Computed values

formula & space group & functional & remark & formation energy [eV per atom] & experimental value \\
\hline
NbV$_{3}$O$_{8}$ & Cmmm & LDA & doubtful: it includes the strain energy of another functional's geometry & -2.78 & - \\
Ni$_{3}$Cu$_{3}$Sn$_{2}$ & R3m & PW91 & doubtful: it includes the strain energy of another functional's geometry & -0.03 & - \\
ordered Cu$_{2}$Sn$_{0.5}$Si$_{0.5}$O$_{4}$ & P2/m & MACE-MPA-0 (machine-learned potential) & - & -1.22 & - \\
Ti$_{2}$TaCu$_{6}$Pt$_{3}$ & Pmm2 & PET-OMat-S (machine-learned potential) & - & -0.18 & - \\
ordered Sn$_{0.25}$Ge$_{0.75}$Se & Cm & PBEsol & - & -0.29 & - \\
ordered W$_{0.5}$Mo$_{0.5}$Se$_{1.25}$Te$_{0.75}$ & P3m1 & PBE+D3(BJ) & - & -0.43 & - \\
CrMnSbO6 & P42nm & PBE+U & - & -2.00 & - \\
ScAlN2 & R-3m & PBE & - & -1.49 & - \\
Sn$_{2}$NF$_{4}$Cl & Pmmm & LDA & - & -1.25 & - \\
ordered TiNb$_{0.5}$Ta$_{0.5}$Si$_{4}$ & Pmm2 & PBE & - & -0.45 & - \\
Sr$_{2}$CaO$_{3}$ & P-3m1 & revPBE+D3 & - & -2.95 & - \\
BaSnTi2O6 & Pmm2 & PBEsol & - & -2.79 & - \\
SnHfSSe$_{3}$ & Pm & rev-vdW-DF2 & doubtful: it includes the strain energy of another functional's geometry & -0.87 & - \\
ordered Mg$_{0.2}$Zn$_{0.8}$O & R3m & PBE & - & -1.65 & - \\
tungsten phosphide & P6$_{3}$/mmc & PET-OMat-S (machine-learned potential) & - & -0.32 & - \\
ordered Ga$_{0.8}$Al$_{0.2}$P$_{0.8}$As$_{0.2}$ & R3m & PBEsol & - & -0.41 & - \\
AlB2-type niobium diboride & P6/mmm & PBE & - & -0.73 & formation enthalpy = -246.9 kJ/mol (hexagonal) \\
copper(I) fluoride & I4/mmm & LAK & doubtful: it includes the strain energy of another functional's geometry & -1.27 & - \\
Na$_{4}$NiPdAs$_{4}$ & C2/m & PBEsol & - & -0.39 & - \\
Li$_{8}$SrCdB$_{4}$O$_{12}$ & P2/m & SCAN & doubtful: it includes the strain energy of another functional's geometry & -2.50 & - \\
PbGeSi$_{2}$O$_{8}$ & C2/m & PBEsol & - & -1.95 & - \\
ordered Cd$_{0.5}$Hg$_{0.5}$Te & P3m1 & r2SCAN+D3(BJ) & doubtful: it includes the strain energy of another functional's geometry & -0.34 & - \\
Ti$_{2}$CuZnSi$_{4}$ & P-4m2 & PET-OMAD-S (machine-learned potential) & - & -0.50 & - \\
AuTlSe$_{2}$ & I-4m2 & PBEsol & - & 0.03 & - \\
ordered InAs$_{0.6}$Sb$_{0.4}$ & Imm2 & PBE+D4 & doubtful: it includes the strain energy of another functional's geometry & -0.09 & - \\
AgGaO2 & P4/mmm & r2SCAN+D3(BJ) & - & -0.85 & - \\
MgZnHfSe$_{4}$ & C2/m & LDA & doubtful: it includes the strain energy of another functional's geometry & -0.94 & - \\
Sb$_{2}$Sn$_{2}$O$_{7}$ & Fd-3m & RPBE & doubtful: it includes the strain energy of another functional's geometry & -1.17 & - \\
AgSbF$_{2}$Br$_{2}$ & Pmn2$_{1}$ & PBE+D3(BJ) & - & -1.30 & - \\
TaSi$_{5}$C$_{3}$Ge$_{3}$ & P3m1 & rSCAN & doubtful: it includes the strain energy of another functional's geometry & 0.22 & - \\
ErNi4Sn6 & I-42m & PBE & - & -0.27 & - \\
MoCo$_{2}$Al & Fm-3m & PBEsol & doubtful & -0.20 & - \\